First-principles data

## interfacial Pd in the Ir(111)/Ti-TiN(111) coincidence interface (Ti-terminated TiN), one solute atom per 1.02 nm², matched at 16:13 surface cells, rotated by 13.9°, TiN strained by 0.8% and 0.8%
DFT-r2SCAN results
remark: not checked against measurements; an idealized interface, with no sites tried inside the TiN; the conductor would break within itself first
E_seg^FS, solute from a bulk substitutional site in Ir to the TiN fracture surface (negative = binding): -1.13 eV